r2SCAN gives PaTc$_2$Ga [P4/mmm, tetragonal] an electronic density of states N(E$_{F}$) with SO coupling of 0.95 per eV per atom.

r²SCAN + spin-orbit coupling gives monoclinic Ba$_{2}$PoO$_{5}$ [C2/c] a valence-band spin-splitting energy of 0.00 meV, a valence-band spin-splitting coefficient α of 0.00 eV Å, a spin-orbit-induced spin splitting in the conduction band of 0.00 meV and a conduction band spin splitting parameter α$_{c}$ of 0.00 eV Å.

r2SCAN gives hexagonal AlGa$_{6}$Ag$_{2}$ [P-6m2] a formation energy per atom of 0.11 eV/atom.

r2SCAN predicts that Rh4SbAs3 [Pm] has an average Bader volume per Rh atom of 16.0 Å³, an average Bader volume per Sb atom of 18.5 Å³ and an average Bader volume per As atom of 16.3 Å³.

r²SCAN+U predicts that monoclinic VP$_{2}$O$_{7}$ [P2$_{1}$] has an average partial charge on vanadium by Bader partitioning of 2.36 e, an average partial charge on phosphorus by Bader partitioning of 3.90 e and an average partial charge on oxygen by Bader partitioning of -1.45 e.

r2SCAN gives CsMnCr(CN)6 [F-43m] an electron DOS effective mass of 11 m0, an effective density of states for electrons at room temperature of 8.6e+20 cm^-3, an energy separation to the next conduction band of the same spin of 0.00 eV, an energy separation to the opposite-spin conduction band minimum of 1.71 eV, an effective mass of holes of 11 m0 and a m$_{h}$* (DOS) of 17 m0.

r2SCAN predicts that Pt4GeSi [P4/mmm] has a modulus of rigidity (G) of 66.7 GPa, a Young modulus of 181 GPa, a ν of 0.36, a ρ of 15.2 g cm⁻³, a bulk modulus under hydrostatic loading of 206 GPa and an elastic anisotropy (universal index) of 1.3.

r²SCAN+rVV10 predicts that monoclinic Zr$_{2}$Te [C2/m] has an ε$_{2}$^inter(0.5 eV) of 54, an ε$_{2}$^inter(0.75 eV) of 36, an ε$_{2}$^inter(1 eV) of 25, an ε$_{2}$^inter(1.25 eV) of 21, an ε$_{2}$^inter(1.5 eV) of 19 and an ε$_{2}$^inter(2 eV) of 15.

r2SCAN gives tetragonal CrW$_{4}$Ta$_{5}$ [P4/mmm] a bare intraband plasma frequency ħω_p of 6.83 eV, a minimum unscreened plasma energy over polarizations of 5.99 eV, a lowest plasmon energy of 23.81 eV, a −ε′/ε″ (633 nm) of 0.09, a solar-weighted absorptance of an optically thick sample of 36 % and a luminous transmittance of a 10 nm thick film of 26 %.

r2SCAN predicts that YbCd4O(BO3)3 [Cm] has a 5d-projected electron count per Yb site in the occupied bands of 1.2, a VBM-referenced center of mass of the occupied Yb 5d partial DOS of -3.24 eV, a 4f-projected electron count per Yb site in the occupied bands of 13, a VBM-referenced center of mass of the occupied Yb 4f partial DOS of -1.39 eV, a 4d-projected electron count per Cd site in the occupied bands of 9.9 and a VBM-referenced center of mass of the occupied Cd 4d partial DOS of -6.41 eV.

r2SCAN predicts that LaPdAgIn [R3m] has a magnitude of C$_{Q}$(In) of 244 MHz and an In NQR frequency ν$_{NQR}$ (highest line) of 40.7 MHz.

r2SCAN gives monoclinic CuPb$_{2}$Li$_{2}$B$_{4}$O$_{10}$ [C2/c] a C$_{46}$ of 1.4 GPa.